Relaxed structures from a DFT study of Os on Mo's site at the ⟨100⟩ edge dislocation in Mo (Im-3m)

They can include metastable forms and reference structures, such as a clean host or a free molecule. Learned potentials proposed many of the starting structures, and made any amorphous part.

The defect in the dipole's cell (Mo587Os), relaxed in PBEsol with the first 384 atoms held:
588
Lattice="33.1361 0 0 0.0801 30.9729 2.2131 0 0 8.8525" pbc="T T T"
Mo 2.434 0.115 2.214
Mo 15.677 0.063 2.215
Mo 5.752 0.269 2.214
Mo 12.323 0.321 2.215
Mo 9.05 0.395 2.215
Mo 17.471 2.063 2.214
Mo 0.67 2.172 2.214
Mo 3.99 2.324 2.214
Mo 14.122 2.3 2.215
Mo 7.349 2.524 2.214
Mo 10.694 2.629 2.215
Mo 22.416 4.029 2.215
Mo 25.617 4.036 2.215
Mo 19.206 4.133 2.215
Mo 28.83 4.128 2.214
Mo 15.973 4.303 2.215
Mo 32.056 4.253 2.214
Mo 2.166 4.386 2.214
Mo 5.458 4.538 2.214
Mo 12.685 4.525 2.216
Mo 8.857 4.796 2.215
Mo 24.039 6.228 2.215
Mo 20.884 6.273 2.215
Mo 27.196 6.273 2.215
Mo 17.724 6.394 2.215
Mo 30.359 6.372 2.214
Mo 0.39 6.494 2.215
Mo 3.573 6.622 2.215
Mo 11.289 6.626 2.218
Mo 14.548 6.554 2.215
Mo 6.757 6.777 2.215
Mo 19.416 8.543 2.215
Mo 22.511 8.459 2.215
Mo 25.614 8.457 2.215
Mo 28.721 8.528 2.214
Mo 31.82 8.642 2.214
Mo 16.344 8.687 2.215
Mo 1.76 8.773 2.214
Mo 13.34 8.846 2.216
Mo 4.787 8.926 2.214
Mo 7.712 9.121 2.216
Mo 10.466 9.086 2.216
Mo 21.018 10.728 2.215
Mo 24.078 10.677 2.214
Mo 27.144 10.715 2.214
Mo 30.202 10.817 2.214
Mo 17.98 10.856 2.215
Mo 0.104 10.951 2.214
Mo 14.979 11.032 2.215
Mo 3.113 11.105 2.214
Mo 12.019 11.245 2.215
Mo 6.087 11.284 2.215
Mo 9.059 11.44 2.216
Mo 22.566 12.93 2.214
Mo 25.606 12.921 2.214
Mo 19.54 13.039 2.215
Mo 28.644 13.005 2.214
Mo 31.664 13.139 2.214
Mo 16.539 13.212 2.215
Mo 1.531 13.295 2.214
Mo 13.554 13.409 2.215
Mo 4.524 13.46 2.214
Mo 7.526 13.598 2.215
Mo 10.556 13.59 2.215
Mo 18.055 15.391 2.215
Mo 33.128 15.487 2.214
Mo 2.993 15.645 2.214
Mo 15.066 15.583 2.214
Mo 6.005 15.781 2.215
Mo 9.036 15.83 2.215
Mo 12.066 15.757 2.214
Mo 1.456 17.835 2.215
Mo 13.58 17.935 2.214
Mo 4.477 17.969 2.215
Mo 10.555 18.044 2.214
Mo 7.514 18.054 2.215
Mo 2.918 20.157 2.215
Mo 12.102 20.246 2.214
Mo 5.977 20.26 2.215
Mo 9.043 20.297 2.214
Mo 4.4 22.446 2.214
Mo 13.705 22.431 2.213
Mo 7.506 22.517 2.214
Mo 10.61 22.515 2.213
Mo 2.761 24.602 2.214
Mo 5.925 24.702 2.214
Mo 9.081 24.747 2.214
Mo 12.236 24.702 2.214
Mo 4.29 26.847 2.214
Mo 13.915 26.841 2.214
Mo 7.504 26.938 2.214
Mo 10.705 26.945 2.214
Mo 2.599 28.945 2.214
Mo 5.874 29.08 2.214
Mo 12.366 29.101 2.214
Mo 9.124 29.161 2.214
Mo 0.778 0.038 4.427
Mo 4.091 0.192 4.427
Mo 13.983 0.196 4.428
Mo 7.407 0.346 4.428
Mo 10.68 0.395 4.428
Mo 32.161 2.1 4.427
Mo 2.322 2.247 4.427
Mo 15.801 2.174 4.428
Mo 5.661 2.414 4.427
Mo 12.339 2.514 4.428
Mo 9 2.595 4.428
Mo 24.013 4.018 4.428
Mo 20.811 4.069 4.428
Mo 27.222 4.077 4.428
Mo 17.583 4.215 4.428
Mo 30.44 4.188 4.428
Mo 0.538 4.319 4.428
Mo 14.342 4.405 4.428
Mo 3.791 4.456 4.427
Mo 7.144 4.661 4.428
Mo 10.455 4.899 4.429
Mo 22.459 6.238 4.428
Mo 25.615 6.241 4.428
Mo 19.301 6.326 4.428
Mo 28.774 6.317 4.427
Mo 31.938 6.432 4.428
Mo 16.128 6.475 4.428
Mo 1.97 6.557 4.427
Mo 12.932 6.615 4.43
Mo 5.148 6.69 4.428
Mo 8.415 6.878 4.427
Mo 24.06 8.447 4.428
Mo 20.96 8.493 4.428
Mo 27.167 8.486 4.428
Mo 17.872 8.609 4.428
Mo 30.271 8.582 4.427
Mo 0.225 8.705 4.427
Mo 3.281 8.844 4.428
Mo 14.824 8.769 4.429
Mo 11.86 8.926 4.429
Mo 6.259 9.002 4.428
Mo 9.098 9.301 4.43
Mo 22.546 10.692 4.428
Mo 25.611 10.685 4.427
Mo 19.496 10.786 4.428
Mo 28.675 10.76 4.427
Mo 16.474 10.94 4.428
Mo 31.725 10.88 4.427
Mo 1.613 11.026 4.427
Mo 13.495 11.123 4.428
Mo 4.602 11.191 4.428
Mo 7.555 11.398 4.428
Mo 10.557 11.389 4.429
Mo 24.086 12.912 4.427
Mo 21.05 12.973 4.428
Mo 27.127 12.953 4.427
Mo 18.036 13.118 4.428
Mo 30.156 13.068 4.427
Mo 0.031 13.216 4.427
Mo 15.046 13.31 4.428
Mo 3.028 13.378 4.427
Mo 6.022 13.54 4.428
Mo 12.062 13.508 4.428
Mo 9.043 13.622 4.428
Mo 31.628 15.407 4.428
Mo 16.56 15.487 4.427
Mo 1.492 15.567 4.427
Mo 4.498 15.715 4.428
Mo 13.567 15.676 4.427
Mo 7.518 15.821 4.428
Mo 10.553 15.811 4.428
Mo 2.965 17.906 4.428
Mo 15.084 17.856 4.427
Mo 5.994 18.022 4.428
Mo 12.071 18.002 4.427
Mo 9.035 18.062 4.428
Mo 4.446 20.214 4.428
Mo 13.624 20.189 4.427
Mo 7.51 20.289 4.427
Mo 10.575 20.283 4.427
Mo 2.85 22.392 4.428
Mo 5.954 22.488 4.427
Mo 9.06 22.527 4.427
Mo 12.161 22.481 4.427
Mo 13.82 24.648 4.426
Mo 4.346 24.657 4.427
Mo 7.506 24.734 4.427
Mo 10.661 24.736 4.427
Mo 2.68 26.786 4.427
Mo 5.898 26.898 4.427
Mo 12.31 26.905 4.427
Mo 9.107 26.956 4.427
Mo 4.24 29.016 4.427
Mo 14.005 29.014 4.428
Mo 7.503 29.132 4.427
Mo 10.745 29.151 4.428
Mo 2.434 0.115 6.641
Mo 15.677 0.063 6.641
Mo 5.753 0.269 6.64
Mo 12.323 0.321 6.641
Mo 9.05 0.395 6.641
Mo 17.471 2.063 6.641
Mo 0.67 2.172 6.641
Mo 3.99 2.324 6.64
Mo 14.122 2.3 6.641
Mo 7.349 2.524 6.641
Mo 10.694 2.629 6.641
Mo 22.416 4.029 6.641
Mo 25.617 4.036 6.641
Mo 19.206 4.133 6.641
Mo 28.83 4.128 6.641
Mo 15.973 4.303 6.641
Mo 32.056 4.253 6.641
Mo 2.166 4.386 6.641
Mo 5.458 4.538 6.64
Mo 12.685 4.525 6.642
Mo 8.857 4.797 6.641
Mo 24.039 6.228 6.641
Mo 20.884 6.273 6.641
Mo 27.196 6.273 6.641
Mo 17.724 6.394 6.641
Mo 30.359 6.372 6.64
Mo 0.39 6.494 6.641
Mo 3.573 6.622 6.641
Mo 11.289 6.626 6.643
Mo 14.548 6.554 6.642
Mo 6.757 6.777 6.641
Mo 19.416 8.543 6.641
Mo 22.511 8.459 6.641
Mo 25.614 8.457 6.641
Mo 28.721 8.528 6.641
Mo 31.82 8.642 6.64
Mo 16.344 8.687 6.642
Mo 1.76 8.773 6.64
Mo 13.34 8.846 6.643
Mo 4.787 8.926 6.641
Mo 7.712 9.121 6.642
Mo 10.466 9.086 6.643
Mo 21.018 10.728 6.641
Mo 24.078 10.677 6.641
Mo 27.144 10.715 6.64
Mo 30.202 10.817 6.64
Mo 17.98 10.856 6.641
Mo 0.104 10.951 6.64
Mo 14.979 11.032 6.641
Mo 3.113 11.105 6.64
Mo 12.019 11.245 6.641
Mo 6.087 11.284 6.641
Mo 9.059 11.44 6.642
Mo 22.566 12.93 6.641
Mo 25.606 12.921 6.64
Mo 19.54 13.039 6.641
Mo 28.644 13.005 6.64
Mo 31.664 13.139 6.64
Mo 16.539 13.212 6.641
Mo 1.531 13.295 6.64
Mo 13.554 13.409 6.641
Mo 4.524 13.46 6.64
Mo 7.526 13.598 6.641
Mo 10.556 13.59 6.641
Mo 18.055 15.391 6.641
Mo 33.128 15.487 6.64
Mo 2.993 15.645 6.641
Mo 15.066 15.583 6.64
Mo 6.005 15.781 6.641
Mo 9.036 15.83 6.641
Mo 12.066 15.757 6.641
Mo 1.456 17.835 6.641
Mo 13.58 17.935 6.64
Mo 4.477 17.969 6.641
Mo 10.555 18.044 6.64
Mo 7.514 18.054 6.641
Mo 2.918 20.157 6.641
Mo 12.102 20.246 6.64
Mo 5.977 20.26 6.641
Mo 9.043 20.297 6.64
Mo 4.4 22.446 6.641
Mo 13.705 22.431 6.64
Mo 7.506 22.517 6.64
Mo 10.61 22.515 6.64
Mo 2.761 24.602 6.641
Mo 5.925 24.702 6.64
Mo 9.081 24.747 6.64
Mo 12.236 24.702 6.64
Mo 4.29 26.847 6.64
Mo 13.915 26.841 6.64
Mo 7.504 26.938 6.64
Mo 10.705 26.945 6.64
Mo 2.599 28.945 6.64
Mo 5.874 29.08 6.64
Mo 12.366 29.101 6.641
Mo 9.124 29.161 6.64
Mo 0.778 0.038 8.854
Mo 4.091 0.192 8.854
Mo 13.983 0.196 8.854
Mo 7.407 0.346 8.854
Mo 10.68 0.395 8.855
Mo 32.161 2.1 8.854
Mo 2.322 2.247 8.854
Mo 15.801 2.174 8.855
Mo 5.661 2.414 8.854
Mo 12.339 2.514 8.855
Mo 9 2.595 8.855
Mo 24.013 4.018 8.855
Mo 20.811 4.069 8.854
Mo 27.222 4.077 8.854
Mo 17.583 4.215 8.854
Mo 30.44 4.188 8.854
Mo 0.538 4.319 8.854
Mo 14.341 4.405 8.855
Mo 3.791 4.456 8.854
Mo 7.144 4.661 8.855
Mo 10.456 4.897 8.856
Mo 22.459 6.238 8.855
Mo 25.615 6.241 8.855
Mo 19.301 6.326 8.855
Mo 28.774 6.317 8.854
Mo 31.938 6.432 8.855
Mo 16.128 6.475 8.855
Mo 1.97 6.557 8.854
Mo 12.932 6.615 8.857
Mo 5.148 6.69 8.855
Mo 8.415 6.878 8.854
Mo 24.06 8.447 8.855
Mo 20.96 8.493 8.855
Mo 27.167 8.486 8.854
Mo 17.872 8.609 8.855
Mo 30.271 8.582 8.854
Mo 0.225 8.705 8.854
Mo 3.281 8.844 8.854
Mo 14.824 8.769 8.856
Mo 11.86 8.926 8.856
Mo 6.259 9.002 8.855
Mo 9.098 9.301 8.856
Mo 22.546 10.692 8.854
Mo 25.611 10.685 8.854
Mo 19.496 10.786 8.855
Mo 28.675 10.76 8.854
Mo 16.474 10.94 8.855
Mo 31.725 10.88 8.854
Mo 1.613 11.026 8.854
Mo 13.495 11.123 8.855
Mo 4.602 11.192 8.854
Mo 7.555 11.398 8.854
Mo 10.557 11.389 8.855
Mo 24.086 12.912 8.854
Mo 21.05 12.973 8.854
Mo 27.127 12.953 8.854
Mo 18.036 13.118 8.855
Mo 30.156 13.068 8.854
Mo 0.031 13.216 8.854
Mo 15.046 13.31 8.855
Mo 3.028 13.378 8.854
Mo 6.022 13.54 8.855
Mo 12.062 13.508 8.855
Mo 9.043 13.622 8.855
Mo 31.628 15.407 8.854
Mo 16.56 15.487 8.854
Mo 1.492 15.567 8.854
Mo 4.498 15.715 8.855
Mo 13.567 15.676 8.854
Mo 7.518 15.821 8.855
Mo 10.553 15.811 8.854
Mo 2.965 17.906 8.854
Mo 15.084 17.856 8.854
Mo 5.994 18.022 8.855
Mo 12.071 18.002 8.854
Mo 9.035 18.062 8.854
Mo 4.446 20.214 8.854
Mo 13.624 20.189 8.854
Mo 7.51 20.289 8.854
Mo 10.575 20.283 8.854
Mo 2.85 22.392 8.854
Mo 5.954 22.488 8.854
Mo 9.06 22.527 8.854
Mo 12.161 22.481 8.854
Mo 13.82 24.648 8.853
Mo 4.346 24.657 8.854
Mo 7.506 24.734 8.854
Mo 10.661 24.736 8.853
Mo 2.68 26.786 8.854
Mo 5.898 26.898 8.854
Mo 12.31 26.905 8.854
Mo 9.107 26.956 8.854
Mo 4.24 29.016 8.854
Mo 14.005 29.014 8.854
Mo 7.503 29.132 8.854
Mo 10.745 29.151 8.854
Mo 23.995 1.808 2.215
Mo 20.756 1.868 2.214
Mo 27.246 1.897 2.215
Mo 30.522 2.031 2.214
Mo 24.085 15.148 2.214
Mo 21.057 15.218 2.214
Mo 27.113 15.199 2.213
Mo 30.125 15.332 2.215
Mo 22.566 17.388 2.212
Mo 25.592 17.389 2.213
Mo 28.593 17.518 2.214
Mo 19.565 17.559 2.214
Mo 31.587 17.679 2.215
Mo 16.579 17.76 2.214
Mo 24.058 19.555 2.204
Mo 21.091 19.714 2.214
Mo 27.026 19.704 2.214
Mo 18.136 19.939 2.213
Mo 30.003 19.87 2.214
Mo 33.015 20.021 2.215
Mo 15.139 20.118 2.214
Mo 22.628 21.844 2.215
Mo 25.398 21.866 2.213
Mo 19.768 22.125 2.214
Mo 28.331 22.051 2.216
Mo 31.361 22.199 2.214
Mo 1.302 22.331 2.214
Mo 16.772 22.286 2.214
Mo 26.369 24.206 2.2
Mo 21.856 24.338 2.202
Mo 18.572 24.418 2.214
Mo 29.554 24.351 2.215
Mo 32.733 24.478 2.214
Mo 15.398 24.58 2.214
Mo 24.309 26.153 2.202
Mo 20.44 26.432 2.209
Mo 27.687 26.439 2.215
Mo 30.966 26.589 2.215
Mo 1.068 26.72 2.214
Mo 17.147 26.669 2.214
Mo 22.438 28.313 2.201
Mo 25.785 28.458 2.219
Mo 19.002 28.666 2.215
Mo 29.144 28.656 2.215
Mo 32.455 28.803 2.214
Mo 15.652 28.91 2.214
Mo 20.801 30.643 2.215
Mo 24.071 30.566 2.214
Mo 27.371 30.709 2.216
Mo 17.447 30.909 2.215
Mo 30.692 30.863 2.215
Mo 22.375 1.817 4.427
Mo 25.615 1.841 4.428
Mo 19.117 1.957 4.427
Mo 28.881 1.961 4.427
Mo 22.569 15.166 4.427
Mo 25.603 15.158 4.427
Mo 19.554 15.295 4.428
Mo 28.621 15.261 4.427
Mo 24.078 17.363 4.427
Mo 27.095 17.443 4.427
Mo 21.058 17.462 4.427
Mo 30.089 17.599 4.428
Mo 18.073 17.661 4.427
Mo 33.088 17.758 4.428
Mo 22.563 19.583 4.426
Mo 25.557 19.598 4.427
Mo 19.621 19.844 4.427
Mo 28.512 19.787 4.428
Mo 31.505 19.948 4.428
Mo 16.643 20.032 4.427
Mo 1.396 20.092 4.428
Mo 24.006 21.705 4.426
Mo 21.241 22.035 4.425
Mo 26.857 21.99 4.427
Mo 29.84 22.129 4.427
Mo 18.288 22.205 4.426
Mo 32.897 22.267 4.428
Mo 15.246 22.365 4.427
Mo 24.755 24.104 4.427
Mo 27.997 24.284 4.427
Mo 20.201 24.357 4.425
Mo 31.16 24.416 4.428
Mo 1.186 24.541 4.427
Mo 16.993 24.499 4.427
Mo 22.7 26.052 4.427
Mo 26.007 26.319 4.427
Mo 29.342 26.521 4.427
Mo 18.779 26.564 4.427
Mo 32.589 26.655 4.427
Mo 15.538 26.76 4.427
Mo 20.791 28.441 4.426
Mo 24.131 28.356 4.427
Mo 27.47 28.565 4.428
Mo 30.808 28.731 4.428
Mo 17.322 28.798 4.427
Mo 0.963 28.875 4.427
Mo 22.443 30.56 4.427
Mo 25.714 30.63 4.428
Mo 19.142 30.772 4.427
Mo 29.032 30.785 4.428
Mo 32.346 30.938 4.427
Mo 23.995 1.809 6.641
Mo 20.756 1.867 6.64
Mo 27.246 1.897 6.641
Mo 30.522 2.031 6.641
Mo 24.085 15.148 6.64
Mo 21.057 15.218 6.641
Mo 27.113 15.199 6.641
Mo 30.125 15.332 6.64
Mo 22.566 17.388 6.641
Mo 25.592 17.388 6.641
Mo 28.593 17.518 6.642
Mo 19.565 17.559 6.64
Mo 31.587 17.679 6.641
Mo 16.579 17.761 6.64
Mo 24.058 19.555 6.649
Mo 21.091 19.714 6.639
Mo 27.026 19.704 6.64
Mo 18.136 19.939 6.641
Mo 30.003 19.87 6.642
Mo 33.015 20.021 6.641
Mo 15.139 20.118 6.64
Mo 22.628 21.843 6.636
Mo 25.398 21.866 6.64
Mo 19.768 22.125 6.637
Mo 28.331 22.051 6.639
Mo 31.361 22.199 6.641
Mo 1.302 22.331 6.641
Mo 16.772 22.286 6.639
Mo 21.857 24.338 6.649
Mo 18.572 24.418 6.639
Mo 29.554 24.351 6.64
Mo 32.733 24.478 6.64
Mo 15.397 24.58 6.639
Mo 20.44 26.432 6.643
Mo 27.687 26.439 6.641
Mo 30.966 26.589 6.64
Mo 1.068 26.72 6.64
Mo 17.147 26.669 6.641
Mo 25.785 28.458 6.637
Mo 19.002 28.666 6.639
Mo 29.144 28.656 6.64
Mo 32.455 28.803 6.64
Mo 15.652 28.91 6.641
Mo 20.801 30.642 6.639
Mo 24.071 30.566 6.64
Mo 27.371 30.709 6.639
Mo 17.447 30.909 6.64
Mo 30.692 30.863 6.64
Mo 26.369 24.206 6.654
Mo 24.31 26.153 6.651
Mo 22.438 28.313 6.654
Mo 22.375 1.817 8.854
Mo 25.615 1.841 8.854
Mo 19.117 1.957 8.853
Mo 28.881 1.96 8.854
Mo 22.569 15.167 8.854
Mo 25.602 15.159 8.853
Mo 19.554 15.295 8.854
Mo 28.621 15.261 8.853
Mo 24.076 17.364 8.853
Mo 27.092 17.445 8.853
Mo 21.059 17.468 8.853
Mo 30.089 17.597 8.854
Mo 18.073 17.661 8.853
Mo 33.088 17.759 8.854
Mo 22.566 19.598 8.853
Mo 25.547 19.611 8.853
Mo 19.617 19.839 8.853
Mo 28.512 19.784 8.854
Mo 31.504 19.946 8.854
Mo 16.643 20.032 8.853
Mo 1.395 20.093 8.854
Mo 24.007 21.814 8.852
Mo 21.234 22.016 8.852
Mo 26.864 21.975 8.853
Mo 29.836 22.129 8.854
Mo 18.286 22.205 8.853
Mo 32.896 22.266 8.854
Mo 15.246 22.365 8.853
Os 24.763 24.181 8.854
Mo 20.183 24.349 8.852
Mo 27.999 24.286 8.853
Mo 31.157 24.415 8.854
Mo 1.186 24.541 8.853
Mo 16.988 24.497 8.853
Mo 22.74 25.961 8.853
Mo 26.063 26.376 8.854
Mo 29.348 26.522 8.854
Mo 18.774 26.565 8.853
Mo 32.589 26.655 8.853
Mo 15.537 26.759 8.854
Mo 20.777 28.449 8.853
Mo 24.13 28.359 8.853
Mo 27.487 28.578 8.854
Mo 30.808 28.732 8.854
Mo 17.319 28.8 8.853
Mo 0.964 28.875 8.854
Mo 22.442 30.565 8.853
Mo 25.717 30.631 8.854
Mo 19.141 30.772 8.854
Mo 29.037 30.788 8.854
Mo 32.346 30.938 8.854
